Computed values

TiRhAu [C2/c] was studied in HISS, where its density of states within about 0.2 eV of the Fermi level equals 0.208 states/eV per atom, its shear modulus (Hill average) equals 45.46 GPa, its Young's modulus (Hill average) equals 127.1 GPa, its Poisson's ratio (Hill average) equals 0.398, its longitudinal speed of sound in a polycrystal equals 4.613 km/s and its transverse speed of sound in a polycrystal equals 1.902 km/s.
Within DD-RSH-CAM, CdI2-type vanadium(II) iodide is found to have a largest spin moment on one atom of 2.853 μB.
Within r2SCAN+D3(BJ), HfGeO4 [I-4m2] is found to have a highest zone-centre vibration of the computed cell of 866.8 cm⁻¹.
Within r2SCAN+D3(BJ)-ATM, Au2SiS3 [Cmc21] is found to have a static dielectric constant of 7.3.
Co2MnFe [P4/mmm] was studied in HSE06 hybrid DFT, where its computed band gap equals 0.00 eV.
Cu2HgGeS2Te2 [C2] (+2% biaxial strain in the (010) plane) was studied in DFT-LDA, where its energy relative to the unstrained cell equals 3.850 meV/atom and its mean in-plane stress, positive in tension equals 1.386 GPa.
Within PBEsol+D3(BJ), Al2In [C2/m] (remark: doubtful: it includes the strain energy of another functional's geometry) is found to have a formation energy of 0.16 eV per atom.
Within r2SCAN meta-GGA, MgAu2Al [Fm-3m] is found to have a density of states within about 0.2 eV of the Fermi level of 0.249 states/eV per atom and a mean Fermi velocity of 13.78 10⁵ m/s.
Within HISS+SOC, Ag2InGaSeTe3 [P1] is found to have a computed smallest direct gap of 1.306 eV.
Ru4PtAl5 [P4/mmm] was studied in r2SCAN-L, where its volume equals 13.6 Å³ per atom.
Within r2SCAN+rVV10, Cd3GeI8 [R-3m] (biaxially strained by -0.5% in the (0001) plane) is found to have a lowest optical phonon at the zone centre (negative if imaginary) of 38.71 cm⁻¹.
Within DFT (PBEsol), Al4N3P [Pm] is found to have a bulk modulus of 153 GPa.